First-principles data

H/Si0.5Ge0.5(100)-(2×1) with two H per dimer, one on each atom, Al atom (in C2H6Al; bonded to 2 C, and to Si of the surface) of the adsorbed product of the step Si-H* + AlMe3 → Si-AlMe2* + CH4, surface concentration Γ = 0.82 nm⁻²; r²SCAN+rVV10 (remark: one random arrangement of the alloy; the product may have lower forms); bond length Al-C 1.95 Å; bond length Al-Si (to the surface) 2.45 Å; height above the adsorbate-free surface's top heavy atom 2.3 Å